Q: What does DFT (PBEsol) give for the band of the Si-O stretch of OH bonded to Si (mixed with the motion of the slab's own bonds; 2 modes per cell) at the reacting site after the step O-MoCl4* + H2O → O-MoCl3(OH)* + HCl (earlier: MoCl5 binds at O-H and loses Cl as HCl) on (101)-oriented alpha-cristobalite SiO$_2$ with 4.9 Q3 Si-OH surface sites per nm² (1.6 nm² cell) (remark: such values missed their lab check in r2SCAN+rVV10; the product may have lower forms)?
A: The harmonic freq. (intensity-weighted avg.) is 905 cm⁻¹.

Q: What does rev-vdW-DF2 give for the band of the bend of SiH bonded to Cl and two Si (the higher in wavenumber of 2 such; one mode per cell) at the reacting site before the step Cl* + H* → HCl(g) (with both atoms from the first of two neighbouring top atoms that aren't dimerised (SiH-Cl and SiH-H); each site atom also has an outer H) on otherwise H-terminated Si(001)-2×1 (2.4 nm² cell)?
A: The band position (harmonic approximation) is 736 cm⁻¹.